GW (G₀W₀@PBEsol) run on Al2SeS (space group P-6m2) finished: calculated band gap = 2.2 eV
PET-OMat-S (machine-learned potential) run on In2Ga2AlP5 (space group R3m, rhombohedral), biaxial ε∥ = -3.6%, (0001) plane finished: strain energy = 29.44 meV/atom, average in-plane stress (σxx + σyy)/2 (tensile > 0) = -5.991 GPa
GGA-PBEsol run on La2MnTi3O10 (space group I-4m2) (remark: doubtful) finished: mh* (harmonic average over directions) = 5.715 m₀
r²SCAN+rVV10 run on ZrWS4 (space group P2/m, monoclinic) finished: electronic density of states near the Fermi level (within about 0.2 eV) = 0.530 states/eV per atom
AM05 run on KSnAs (space group P6_3mc, hexagonal) finished: E_f = -0.4 eV/atom
PBE+D3(BJ) run on SbTaS2Se2 (space group P-6m2, hexagonal), -0.5% [11-20] uniaxial strain finished: electronic density of states near the Fermi level (within about 0.2 eV) = 0.594 states/eV per atom, strain energy = 0.214 meV/atom, uniaxial stress (tension positive) = -0.620 GPa
HSE06 run on Sn2GeSi (space group R3m) finished: calculated minimum direct band gap = 0.549 eV
GGA-PBEsol run on wurtzite CdTe, +1.5% [1-100] uniaxial strain finished: lowest zone-center optical phonon frequency (negative if imaginary) = 27.45 cm⁻¹
WC run on ZrTi2MoSi8 (space group C222, orthorhombic) finished: electronic density of states near the Fermi level (within about 0.4 eV) = 0.345 states/eV per atom
LDA run on K2TaBiO6 (space group Amm2, orthorhombic) finished: electronic density of states near the Fermi level (within about 0.2 eV) = 0.259 states/eV per atom
GGA-PBE run on Ga2PSb (space group P-4m2), on the lattice of Ga2PAs finished: calculated band gap = 0.3 eV
PBE+D3(BJ) run on ordered SnS0.5Se1.5 (space group C2/m, monoclinic), biaxial ε∥ = -1%, (100) plane finished: a = 24.97 Å, unit-cell edge length b = 3.763 Å, lattice constant c = 6.508 Å, density ρ = 5.695 g/cm3, mean nearest-neighbour (NN) spacing = 2.670 Å, shortest center-to-vertex distance in the Se coordination polyhedron = 2.704 Å
PET-OMAD-S (machine-learned potential) run on YSc6InN8 (space group C2/m), +3% biaxial strain in the (001) plane finished: mean atomic volume = 12 A^3/atom
MACE-MPA-0 (machine-learned potential) run on ordered Si0.5Ge0.5 (space group I-4m2, tetragonal) finished: mean atomic volume = 17 A^3/atom
LDA+U run on sulvanite-type Cu3TaSe4 (space group P-43m, cubic), uniaxially strained by +2.4% along [111], zero transverse strain finished: average electron effective mass = 0.98 m₀
MACE-MPA-0 (machine-learned potential) run on RbScSiO4 (space group P6_3, hexagonal) finished: mean atomic volume = 18 A^3/atom